First-principles data

Within r2SCAN, the (100) surface of Ti2TaAl9 (C2/m) (13.7 Å film) is found to have an electronic DOS in a window of about ±0.2 eV centered on the Fermi energy of 0.524 states/eV per atom.

Within r2SCAN+SOC, the (010) surface of Mo₆W₃Nb (P2₁/m) (8.9 Å film) is found to have an electronic DOS in a window of about ±0.2 eV centered on the Fermi energy of 0.701 states/eV per atom.

Within HISS, Al₂TbGe₂ (P3̄m1) (remark: doubtful: the run may have ended in a false, metastable or unconverged electronic or spin state) is found to have an electronic DOS in a window of about ±0.2 eV centered on the Fermi energy of 0.792 states/eV per atom and a spin polarisation in the vicinity of the Fermi level of -80.91 %.

Within N12-SX, a (100)-oriented film of AlZr₂Si₂ (about 8 Å thick (on the ordered crystal's own axes), with In for the outermost Al) is found to have an electronic DOS in a window of about ±0.2 eV centered on the Fermi energy of 0.413 states/eV per atom.

A 2D form of Fe₂NbTe₃ (P2₁/m) (1 layer) was studied in r2SCAN+rVV10, where its electronic DOS in a window of about ±0.2 eV centered on the Fermi energy equals 0.290 states/eV per atom, its spin polarisation in the vicinity of the Fermi level equals -27.91 % and its highest spin magnetic moment among all atomic sites equals 2.848 μB.

The (110) surface of In₃Ir (Pnma) (8.3 Å film) was studied in HSE06, where its electronic DOS in a window of about ±0.2 eV centered on the Fermi energy equals 0.302 states/eV per atom.

The (100) surface of In₂Ag₃Au₂ (C2/m) (9.6 Å film) was studied in HSE06, where its electronic DOS in a window of about ±0.2 eV centered on the Fermi energy equals 0.274 states/eV per atom.

Within r2SCAN, Sn₃U (Pm3̄m) (remark: not the ground state) is found to have an electronic DOS in a window of about ±0.2 eV centered on the Fermi energy of 0.947 states/eV per atom and a ⟨v_F⟩ of 4.103 10⁵ m/s.

The (100) surface of V₂ZrB₂ (I4/mmm) (6.8 Å film) was studied in r2SCAN, where its electronic DOS in a window of about ±0.2 eV centered on the Fermi energy equals 0.791 states/eV per atom.

Within mBEEF, the (010) surface of CuPtLa₂Mg₄ (Amm2) (4.3 Å film) is found to have an electronic DOS in a window of about ±0.2 eV centered on the Fermi energy of 0.619 states/eV per atom.

The (110) surface of CuPd₂Sc₃ (P4/mmm) (9.2 Å film) was studied in r2SCAN (remark: doubtful), where its electronic DOS in a window of about ±0.2 eV centered on the Fermi energy equals 0.648 states/eV per atom.

Within PBEsol, a (100)-oriented film of Zn₂Rh₂Mg (about 14 Å thick (on the ordered crystal's own axes), with Cd for the outermost Zn) is found to have an electronic DOS in a window of about ±0.2 eV centered on the Fermi energy of 0.479 states/eV per atom.